Computed values

| Formula | Symmetry | Case | Method | Remark | Defect formation enthalpy ΔHf [eV] |
|---|---|---|---|---|---|
| W2MoGeSi5 | I4mm, tetragonal | neutral molybdenum on the silicon site (site 3 of 5), relative to the pure elements, supercell of 36 atoms | DFT (PBE) | doubtful: it includes the strain energy of another functional's geometry | 3.44 |
| ordered GaTe0.5S0.5 | P-6m2, hexagonal | neutral tellurium on the sulfur site, (0001) biaxial strain ε = +1.5% (indexed on the ordered crystal's axes), 32 atoms per cell, elemental reference states | PET-OMat-S+D3(BJ) (machine-learned potential) | - | 0.49 |
| GeSi2 | P-3m1 | neutral Ge vacancy, under +1% of biaxial strain in the (0001) plane ({111} on the underlying cubic axes), 24-atom cell, Si-rich | DFT (PBEsol) | doubtful | 3.25 |
| Nb2MoN3 | P-6m2, hexagonal | neutral niobium vacancy, relative to the pure elements, supercell of 24 atoms | DFT (PBEsol) | - | 2.81 |
| ordered Si0.5Sn0.5 | Imm2, orthorhombic | neutral silicon on the tin site (site 2 of 3), 30-atom supercell, Si-rich conditions | PET-OMAD-S (machine-learned potential) | - | 0.19 |
| Bi2GeO5 | Cmc21, orthorhombic | neutral bismuth vacancy, relative to the pure elements, supercell of 32 atoms | r2SCAN meta-GGA | - | 7.26 |
| Pd (palladium) | - | neutral palladium self-interstitial, relative to the pure elements, supercell of 27 atoms | GFN1-xTB (tight binding) | - | 3.55 |
| NbSnS3Se | P3m1, trigonal | neutral selenium vacancy, relative to the pure elements, supercell of 24 atoms | PBE+D3(BJ) | - | 2.24 |
| HfNb3O8 | R-3m | neutral Nb vacancy (site 2 of 2), 36-atom cell, from the pure elements | WC | doubtful: it includes the strain energy of another functional's geometry | 0.98 |
| ordered W0.5Mo0.5S0.5Se1.5 | P3m1, trigonal | neutral selenium vacancy (site 3 of 3), relative to the pure elements, supercell of 24 atoms | MACE-MPA-0 (machine-learned potential) | doubtful: it includes the strain energy of another functional's geometry | 2.44 |
| TiSnS2Se2 | P3m1, trigonal | neutral copper interstitial, relative to the pure elements, supercell of 24 atoms | rev-vdW-DF2 | - | -0.15 |
| ordered W0.5Mo0.5Se2 | P-6m2, hexagonal | neutral tungsten on the molybdenum site, relative to the pure elements, supercell of 24 atoms | DFT-LDA | doubtful: it includes the strain energy of another functional's geometry | 0.46 |
| W2MoSi6 | C222, orthorhombic | neutral molybdenum vacancy, relative to the pure elements, supercell of 36 atoms | DFT (PBEsol) | doubtful: it includes the strain energy of another functional's geometry | 2.90 |
| TaW2N3 | P-6m2, hexagonal | neutral nitrogen vacancy (next to 3 Ta and 3 W), relative to the pure elements, supercell of 24 atoms | DFT (PBE) | - | 1.36 |
| TaTi3Si4 | Pmmm, orthorhombic | neutral titanium on the tantalum site, relative to the pure elements, supercell of 32 atoms | DFT (PBEsol) | - | -0.62 |
| B20 ruthenium monosilicide | - | neutral ruthenium on the silicon site, 32-atom supercell, Si-rich conditions | DFT (PBEsol) | - | 4.53 |